Calculated properties

1. Ca4HfN8Ta3 (R-3m): DFT (r2SCAN) imaginary part of the dielectric constant due to interband transitions at 3 eV 5.4, imaginary part of the dielectric constant due to interband transitions at 5 eV 2.7
2. As4HfLa3 (Cmmm): r²SCAN+rVV10 imaginary part of the dielectric constant due to interband transitions at 3 eV 9.9, imaginary part of the dielectric constant due to interband transitions at 5 eV 9.5
3. AlGe2LaPd (I-4m2): DFT (r2SCAN) imaginary part of the dielectric constant due to interband transitions at 3 eV 16, imaginary part of the dielectric constant due to interband transitions at 5 eV 10
4. Ca2InNSr (P4/mmm): r²SCAN+rVV10 imaginary part of the dielectric constant due to interband transitions at 3 eV 7.7, imaginary part of the dielectric constant due to interband transitions at 5 eV 4.3